{"compound": "single He atom inserted into amorphous Ti37Al27C36", "system": "in one cell, at the highest saddle of the easiest endless path, with nearby atoms Al 2.14, Al 2.15, Al 2.20, C 2.24, C 2.35, Ti 2.51, Ti 2.53, Ti 2.95, Ti 3.17, Ti 3.20 Å away", "method": "DFT (r2SCAN)", "remark": "a learned potential made the glass", "imaginary vibrational frequency of He in the fixed host (lowest of three modes) [cm⁻¹]": 140, "vibrational frequency of He in the fixed host (middle of three modes) [cm⁻¹]": 552, "vibrational frequency of He in the fixed host (highest of three modes) [cm⁻¹]": 610}